We ran rVV10 on ordered Hf0.25Zr0.75Br2 [R3m] and found that its elastic constant C13 is 14.20 GPa, its elastic constant C33 is 43.57 GPa, its elastic constant C44 is 8.55 GPa and its Poisson's ratio (Hill average) is 0.260.

We ran PBEsol on Ir2MgMo [P4/mmm] and found that its elastic constant C13 is 156.2 GPa, its elastic constant C33 is 254.9 GPa, its elastic constant C44 is 149.7 GPa, its Poisson's ratio (Hill average) is 0.257, its longitudinal speed of sound in a polycrystal is 5.124 km/s and its transverse speed of sound in a polycrystal is 2.930 km/s.

We ran PBEsol on AsCa2NaO [P4/mmm] and found that its elastic constant C13 is 19.97 GPa, its elastic constant C33 is 132.4 GPa, its elastic constant C44 is 41.28 GPa, its Poisson's ratio (Hill average) is 0.188, its longitudinal speed of sound in a polycrystal is 6.136 km/s and its transverse speed of sound in a polycrystal is 3.803 km/s.

We ran PBEsol on Sc2Te [P-3m1] and found that its elastic constant C13 is 44.60 GPa, its elastic constant C33 is 115.2 GPa, its elastic constant C44 is 32.35 GPa, its Drude plasma energy (mean over directions) is 1.992 eV, its Drude plasma energy (in the basal plane) is 1.992 eV and its Drude plasma energy (along c) is 1.993 eV.